B3LYP-D4/C-PCM predicts that In(OH)2(H2O)-SbH2 (solvent: water) (reactant, before attack at the bond written as a dash) has an internuclear distance of the scissile In–Sb bond to the leaving group of 2.779 Å. B3LYP-D4/C-PCM gives the intermediate in the aqueous cleavage of the In-Sb bond of InCl2(H2O)-SbH2 (a cluster model of InSb) by water (3 further explicit waters, in pure water, hydrolysis; at this point: with the bond whole and no new group other than water on the metal) an internuclear distance of the scissile In–Sb bond to the leaving group of 3.014 Å. B3LYP-D4/C-PCM predicts that the second intermediate in the aqueous oxidation of the In-Sb bond of InCl2(H2O)-SbH2 (a cluster model of InSb) by H2O2 (3 further explicit waters, etchant at 1 mol/L, multistep oxidation; at this point: with the bond whole and no new group other than water on the metal after the oxidant has split) has an internuclear distance of the scissile In–Sb bond to the leaving group of 3.122 Å. B3LYP-D4/C-PCM gives the intermediate in the aqueous cleavage of the In-Sb bond of In(OH)2(H2O)-SbH2 (a cluster model of InSb) by HBr (3 further explicit waters, etchant at 1 mol/L, its parts already together, direct path with no adduct; at this point: with the bond whole and no new group other than water on the metal) an internuclear distance of the scissile In–Sb bond to the leaving group of 2.825 Å.